Computed values

According to r2SCAN+rVV10, the reaction Si-H* + RuO4 → Si-(RuO4·H)* on (0001)-oriented 4H-SiC whose topmost Si atoms each carry one chemisorbed H (0.98 nm² periodic slab model) (remark: on the hexagonally stacked one of this polytype's two terraces) has a d_TS(H–O) of the bond formed in the reaction of 1.47 Å, a d_TS(O–Si) of the bond formed in the reaction of 2.76 Å, a d_TS(Si–H) of the bond cleaved in the reaction of 1.62 Å and a lower limit of the transition-state imaginary frequency of 537 cm⁻¹.

At the harmonic transition-state theory on optB88-vdW//rev-vdW-DF2 level, the decomposition of adsorbed SiCl3OC(CH3)(CHC(CH3)(O)) to adsorbed acetylacetonate and adsorbed SiCl3 on the silicon-terminated (111) surface of CoSi2 (acac: acetylacetonate) (remark: the same calculation in rev-vdW-DF2 missed its lab check on barriers; a lower, chelated state may have been missed; DFT didn't follow the whole path) shows a log10 k_fwd (s⁻¹) at 200 °C of -1.7, a log10 k_fwd (s⁻¹) at 300 °C of 0.8 and a log10 k_fwd (s⁻¹) at 400 °C of 2.5.

At the ωB97M(2)//PBE0-D3(BJ) level, the gas-phase reaction Co(CO)2(NO)(OH2) → Co(CO)2(NO) + H2O (remark: this method missed its lab check) shows a bond-breaking enthalpy at 298 K of 58.5 kJ/mol.

According to TASK, defect complex V_O + 2 F near the heterointerface of an amorphous HfO2 film on amorphous In2O3 (2.0 Å from interface 1 on the amorphous HfO2 side) (remark: one site in one model; shallow levels aren't counted) has a thermodynamically stable charge state with E_F at the valence band maximum of amorphous In2O3 of 1 e and a stable charge state at the CBM of amorphous In2O3 of 0.00 e.

According to HSE06 (relaxed in HSE06), a H2_i molecule in a-In-Ga-Zn-O at an In:Ga:Zn atomic ratio of 1:1:4 (remark: a learned potential made the glass; not checked against measurements) has a standard deviation across sites next to voids of the minimum single-hop activation energy for H2 → M–H + OH (q = 0) of 0.18 eV and a scatter (one standard deviation) among sites beside voids of the barrier for the easiest single jump of H2 to another position in charge state 0 of 0.24 eV.

According to ωB97M(2)//PBE0-D3(BJ), the gas-phase reaction SiH3Cl + HF → SiH2FCl + H2 (remark: not checked against measurements; the barrier from the reactants' complex may be much higher) has an enthalpy of activation, ΔH‡, at T = 298 K for a single step, with separated reactants as the zero of enthalpy of 120.2 kJ/mol.

According to RPBE on rescaled rev-vdW-DF2 geometries, In-doped stepped Ru(10-15) (one substitutional dopant in the top plane) (remark: the same calculation in rev-vdW-DF2 missed its lab check on pure metals) has a substitution energy of In for Ru (In referenced to gas-phase InH3 minus 3/2 H2, Ru to solid Ru) of -3.32 eV and an E_seg (vs. equivalent site 3.9 Å deep, negative when this site is preferred) of -2.59 eV.

According to PBE0-D3(BJ)//ωB97X-D3(BJ), the gas-phase protolysis Al(CH3CH(CH3)O)(CH3)2 + HCOOH → Al(CH3CH(CH3)O)(HCOO)(CH3) + CH4 has a ΔH_rxn at 298 K of -197.3 kJ/mol.